First-principles data

Crystal, Space group, Case, Theory, Remark, Result
Cu₂GaAlSe₂S₂(111̄), C2, -, "HSE06, as a correction to r²SCAN+rVV10", -, ionization energy (HSE06) 5.98 eV; E_vac − EC (HSE06) 3.76 eV
NaAgSc2O4, P63/mmc, (10-10) surface, "HSE06, as a correction to r²SCAN+rVV10", -, ionization energy (HSE06) 6.23 eV; E_vac − EC (HSE06) 2.02 eV
Sr₂Cu₂MgTiS₆(101̄), P2₁/c, against: TiO2, "HSE06, as a correction to r²SCAN+rVV10", -, ionization energy (HSE06) 4.55 eV; E_vac − EC (HSE06) 3.44 eV
MnGeF8, C2/m, (100) surface, "HSE06, as a correction to r²SCAN+rVV10", -, ionization energy (HSE06) 11.69 eV; electron affinity χ of the lowest-energy surface calculated with HSE06 7.89 eV
Rb₂PrTe₂Br(011̄2), P3̄m1, against: GaAs, "HSE06, as a correction to r²SCAN+rVV10", 4f levels left out, ionization energy (HSE06) 4.76 eV; E_vac − EC (HSE06) 2.58 eV
Cs₂CaGeTe₂Se₂(010), Fmm2, -, "HSE06, as a correction to r²SCAN+rVV10", -, ionization energy (HSE06) 3.90 eV; electron affinity χ of the lowest-energy surface calculated with HSE06 1.94 eV